Computed values

crystal	space group	system	theory	ω_log (r2SCAN, 0.1 holes/atom) [meV]
CdZnSi₂P₄	I4̄	carriers: holes, per-atom: 0.1	r²SCAN	19.2
Li₂Cu₄TiWTe₈	I4̄m2	carriers: holes, per-atom: 0.1	r²SCAN	5.4